Within PBEsol+DMFT, MoSbBi (C2/m) is found to have a calculated band gap of 0.00 eV.